DFT results

Task: estimate the r2SCAN+D3(BJ) result for an atomically thin sheet of matlockite-type BiOBr (2L).
Answer: ionization energy 7.44 eV
In the lab, BiOBr (P4/nmm) shows an ionisation energy of 5.94 eV (as-prepared powder, UPS).

Task: estimate the DFT (PBE) result for the (0001) facet of rhombohedral Sb (d_slab = 7.4 Å).
Answer: work function 4.29 eV
In experiments on Sb (R-3m), the work function is 4.56 eV (approximate, photoelectric threshold).

Q: What does DFT (PBEsol) give for substitutional P on the O site (PO) (site 1 of 3) in ordered Hf0.25Ti0.75O2 in C222 (1 of 24 replaced)?
A: The lattice constant a is 5.448 Å, the lattice constant b is 9.806 Å, the lattice constant c is 5.481 Å, the mean distance from the doped site to its 3 nearest neighbours is 2.407 Å and the change in volume per atom is 1.970 %.

Q: What does DFT (PBEsol) give for TiPd2Zn in P4/mmm?
A: The formation energy is -0.56 eV per atom.